## Cr4NiGaS8 [F-43m, No. 216]
vdW-DF results
density of states within about 0.4 eV of the Fermi level: 0.402 states/eV per atom
spin polarisation near the Fermi level: 70.01 %
largest spin moment on one atom: 2.873 μB

## Ni2ZrSnO6 [R3, No. 146], spins alternating (0001) planes
sX-LDA results
net magnetic moment: 0.00 μB/atom

## Zr2Mn3In [R-3m, No. 166], at 5 GPa
PBEsol results
density of states within about 0.2 eV of the Fermi level: 1.060 states/eV per atom

## VTiNbS6 [Cm, No. 8], -2.25% uniaxial strain along [010], other dimensions held
rev-vdW-DF2 results
calculated band gap: 0.00 eV

## IrNi [Pm-3m, No. 221]
revTPSS results
density of states within about 0.2 eV of the Fermi level: 1.152 states/eV per atom
mean Fermi velocity: 4.083 10⁵ m/s

## H8NC3Cl [P21/c, No. 14], +1.2% uniaxial strain along [010]
PBEsol results
hole mass (harmonic mean over directions): 2.879 m_e
energy relative to the unstrained cell: 0.049 meV/atom
uniaxial stress, positive in tension: 0.131 GPa

## Sr2Ca2AsBiO [I4mm, No. 107], +3% biaxial strain in the (110) plane
r2SCAN results
onset of strong absorption (10 per μm): 2.257 eV
reflectance at 589 nm: 30.02 %
refractive index at 589 nm: 3.394
refractive index at 193 nm: 1.243
extinction coefficient at 193 nm: 1.685

## Sr3TiFe2O9 [P4/mmm, No. 123], +1.6% uniaxial strain along [110]
rSCAN results
net magnetic moment: 0.53 μB/atom